First-principles data

β-Ga2O3 (C2/m), nitrogen-calcium pair (N_O–Ca_Ga), charge +3, spin 1/2, on the O site with 3 Ga at a mean 1.91 Å and the Ga site with 6 O at a mean 2.00 Å, about C1 symmetry, nucleus: O with 1 N at 1.33 Å and 1 Ga at 2.02 Å, 1.33 Å from the atom with the most spin; r2SCAN on HSE06 geometries (remark: in a test radical the isotropic part was over 25% off the all-electron value); ¹⁷O isotropic hyperfine coupling constant: -26.9 MHz; ¹⁷O anisotropic HFCC A_aniso (A∥ = A_iso + 2A_aniso): -29.0 MHz
monoclinic ZrO2 (P21/c), Pt on Zr's site, charge +1, spin 1/2, about C1 symmetry, nucleus: O with 1 Pt at 1.96 Å and 2 Zr at 2.06 to 2.18 Å, 2.71 Å from the atom with the most spin; PBEsol on HSE06 geometries; ¹⁷O isotropic hyperfine coupling constant: -3.04 MHz; ¹⁷O anisotropic HFCC A_aniso (A∥ = A_iso + 2A_aniso): -8.59 MHz; ¹⁷O NQCC: -7.02 MHz; net unpaired spin inside the atomic Voronoi polyhedron: 0.056 electrons
monoclinic HfO2 (P21/c), indium-fluorine pair (In_Hf–F_O), charge -1, spin 1/2, on the O site with 3 Hf at a mean 2.08 Å, about C1 symmetry, nucleus: O with 3 Hf at 2.11 to 2.20 Å and 1 In at 2.29 Å, 2.29 Å from the atom with the most spin; DD-PBE0 on HSE06 geometries (remark: this charge is never the stable one); ¹⁷O isotropic hyperfine coupling constant: -44.1 MHz; ¹⁷O anisotropic HFCC A_aniso (A∥ = A_iso + 2A_aniso): -3.20 MHz; ¹⁷O NQCC: 0.61 MHz; net unpaired spin inside the atomic Voronoi polyhedron: 0.036 electrons
ZrHfO4 (Pc), titanium-aluminum pair (Ti_Hf–Al_Zr), polar orthorhombic phase, Hf and Zr in alternate (001) planes, charge -2, spin 1/2, about C1 symmetry, nucleus: O with 1 Ti at 2.02 Å and 2 Zr at 2.03 to 2.15 Å, 2.02 Å from the atom with the most spin; r2SCAN on HSE06 geometries (remark: in a test radical the isotropic part was over 25% off the all-electron value); ¹⁷O isotropic hyperfine coupling constant: 3.80 MHz; ¹⁷O anisotropic HFCC A_aniso (A∥ = A_iso + 2A_aniso): -0.78 MHz
theta-Al2O3, hydrogen-hydrogen pair (H_i–H_i), charge +1, spin 1/2, about C1 symmetry, nucleus: O with 1 H at 1.55 Å and 3 Al at 1.78 to 1.93 Å, 1.55 Å from the atom with the most spin; r2SCAN on HSE06 geometries (remark: this charge is never the stable one; in a test radical the isotropic part was over 25% off the all-electron value); ¹⁷O isotropic hyperfine coupling constant: -135 MHz; ¹⁷O anisotropic HFCC A_aniso (A∥ = A_iso + 2A_aniso): -30.6 MHz
ZnO, sodium-silver pair (Na_Zn–Ag_Zn), charge 0, spin 1, about Cs symmetry, nucleus: O with 3 Zn at 1.96 to 1.97 Å and 1 Ag at 2.13 Å, 2.13 Å from the atom with the most spin; PBEsol on HSE06 geometries; ¹⁷O isotropic hyperfine coupling constant: -2.86 MHz; ¹⁷O anisotropic HFCC A_aniso (A∥ = A_iso + 2A_aniso): 4.01 MHz; ¹⁷O NQCC: 1.78 MHz; net unpaired spin inside the atomic Voronoi polyhedron: 0.108 electrons
rutile GeO2 (P42/mnm), iron atom occupying a germanium lattice site (Fe_Ge), charge +1, spin 3/2, about D2h symmetry, nucleus: O with 1 Fe at 1.84 Å and 2 Ge at 1.90 to 1.97 Å, 1.84 Å from the atom with the most spin, mean of 4 alike; HSE06; ¹⁷O isotropic hyperfine coupling constant: -5.59 MHz; ¹⁷O anisotropic HFCC A_aniso (A∥ = A_iso + 2A_aniso): -6.11 MHz; ¹⁷O NQCC: 7.81 MHz; EFG asymmetry parameter η: 0.52; net unpaired spin inside the atomic Voronoi polyhedron: 0.036 electrons; s-orbital spin population in the atom's PAW sphere: 0.002 electrons
Si2N2O (Cmc21), cobalt atom occupying a silicon lattice site (Co_Si), charge -1, spin 2, about C1 symmetry, nucleus: O with 1 Si at 1.59 Å and 1 Co at 1.79 Å, 1.79 Å from the atom with the most spin; PBEsol on HSE06 geometries; ¹⁷O isotropic hyperfine coupling constant: -17.5 MHz; ¹⁷O anisotropic HFCC A_aniso (A∥ = A_iso + 2A_aniso): -2.78 MHz; ¹⁷O NQCC: -2.96 MHz; net unpaired spin inside the atomic Voronoi polyhedron: 0.228 electrons
MgO (Fm-3m), Al on Mg's site next to Ti on Mg's site, charge 0, spin 3/2, about C2v symmetry, nucleus: O with 1 Al at 1.99 Å and 5 Mg at 2.09 to 2.22 Å, 4.63 Å from the atom with the most spin, mean of 2 alike; r2SCAN on HSE06 geometries (remark: in a test radical the isotropic part was over 25% off the all-electron value); ¹⁷O isotropic hyperfine coupling constant: -4.67 MHz; ¹⁷O anisotropic HFCC A_aniso (A∥ = A_iso + 2A_aniso): -0.11 MHz
rutile SnO2, indium atom occupying a tin lattice site (In_Sn), charge +1, spin 1, about C2v symmetry, nucleus: O with 2 Sn at 2.17 to 2.18 Å and 1 In at 2.31 Å, with the most spin, mean of 2 alike; PBEsol on HSE06 geometries (remark: not a gapped ground state in this method); ¹⁷O isotropic hyperfine coupling constant: -9.60 MHz; ¹⁷O anisotropic HFCC A_aniso (A∥ = A_iso + 2A_aniso): -37.5 MHz; ¹⁷O NQCC: -4.69 MHz; net unpaired spin inside the atomic Voronoi polyhedron: 0.525 electrons
HfSiO4 (I41/amd), hydrogen-silicon pair (H_i–Si_Hf), charge +2, spin 1/2, about C1 symmetry, nucleus: O with 1 Si at 1.61 Å and 2 Hf at 2.11 to 2.26 Å, 2.61 Å from the atom with the most spin; r2SCAN on HSE06 geometries (remark: in a test radical the isotropic part was over 25% off the all-electron value); ¹⁷O isotropic hyperfine coupling constant: -5.51 MHz; ¹⁷O anisotropic HFCC A_aniso (A∥ = A_iso + 2A_aniso): -10.2 MHz
ZrSiO4 (I41/amd), vacancy-aluminum pair (V_O–Al_Si), charge +2, spin 1/2, about C1 symmetry, nucleus: O with 1 Si at 1.62 Å and 2 Zr at 2.14 to 2.28 Å, 2.61 Å from the atom with the most spin; PBEsol on HSE06 geometries; ¹⁷O isotropic hyperfine coupling constant: -8.60 MHz; ¹⁷O anisotropic HFCC A_aniso (A∥ = A_iso + 2A_aniso): -8.74 MHz; ¹⁷O NQCC: 2.49 MHz; net unpaired spin inside the atomic Voronoi polyhedron: 0.052 electrons
alpha-quartz SiO2 (P3221), sulfur-sulfur pair (S_O–S_O), charge +1, spin 1/2, about C2 symmetry, nucleus: O with 2 Si at 1.60 to 1.62 Å, 3.08 Å from the atom with the most spin, mean of 2 alike; DD-PBE0 on HSE06 geometries; ¹⁷O isotropic hyperfine coupling constant: 1.17 MHz; ¹⁷O anisotropic HFCC A_aniso (A∥ = A_iso + 2A_aniso): -0.35 MHz; ¹⁷O NQCC: -5.63 MHz; net unpaired spin inside the atomic Voronoi polyhedron: 0.001 electrons
cubic Y2O3, nitrogen-nitrogen pair (N_O–N_O), charge +2, spin 1, about C2 symmetry, nucleus: O with 4 Y at 2.22 to 2.35 Å, 3.03 Å from the atom with the most spin, mean of 2 alike; PBEsol on HSE06 geometries; ¹⁷O isotropic hyperfine coupling constant: 0.48 MHz; ¹⁷O anisotropic HFCC A_aniso (A∥ = A_iso + 2A_aniso): -0.15 MHz; net unpaired spin inside the atomic Voronoi polyhedron: -0.001 electrons
c-In2O3, rhodium atom occupying an indium lattice site (Rh_In), charge +2, spin 1, on the In site with 6 O at a mean 2.18 Å, about Ci symmetry, nucleus: O with 1 Rh at 2.02 Å and 3 In at 2.22 to 2.28 Å, 2.02 Å from the atom with the most spin, mean of 2 alike; r2SCAN on HSE06 geometries (remark: in a test radical the isotropic part was over 25% off the all-electron value); ¹⁷O isotropic hyperfine coupling constant: -1.24 MHz; ¹⁷O anisotropic HFCC A_aniso (A∥ = A_iso + 2A_aniso): -2.53 MHz
hexagonal La2O3, strontium-nitrogen pair (Sr_La–N_O), charge +3, spin 1/2, on the O site with 4 La at a mean 2.39 Å, about C1 symmetry, nucleus: O with 3 La at 2.36 to 2.40 Å and 1 Sr at 2.42 Å, 3.18 Å from the atom with the most spin; PBEsol on HSE06 geometries; ¹⁷O isotropic hyperfine coupling constant: -1.08 MHz; ¹⁷O anisotropic HFCC A_aniso (A∥ = A_iso + 2A_aniso): -1.14 MHz; ¹⁷O NQCC: 0.69 MHz; net unpaired spin inside the atomic Voronoi polyhedron: 0.007 electrons